Formula & Symmetry & Theory & Remark & Bulk modulus [GPa] \\
\hline
ordered Sn0.5Si0.5O2 & #20 & DFT-PBEsol & - & 11 \\
TiNbSi2 & #12 & DFT-PBEsol & - & 157 \\
Ca2AgSb & Fm-3m & DFT-PBEsol & - & 46 \\
NbMoNiAl & #216 & DFT-HSE06 & - & 193 \\
Sr2HfSe4 & #55 & SevenNet-l3i5+D3(BJ) (machine-learned potential) & - & 51 \\
BaSbH & #160 & DFT-PBEsol & - & 27 \\
BaAgI5Br & #1 & PET-OMAD-S (machine-learned potential) & - & 8 \\
RuCuAl2 & #225 & DFT-PBEsol & - & 176 \\
CdZn5S4Se2 & P3m1 & Stillinger-Weber (force field) & - & 81 \\
SrMn2C2 & #139 & DFT-PBEsol & doubtful: it relaxed to a cell whose proportions differ from the given one's by over 8% & 115 \\
Au6P3Te2Se & #8 & DFT-PBEsol & - & 77 \\
ScPdNi4 & F-43m & DFT-PBEsol & - & 189 \\
Nb10AgAu & #12 & MACE-MPA-0 (machine-learned potential) & - & 163 \\
BeCdSSe & Pmm2 & DFT-r2SCAN & - & 70 \\
BeZn3S4 & #215 & DFT-PBEsol & - & 83 \\
Co4GaSn3 & #47 & DFT-PBEsol & - & 149 \\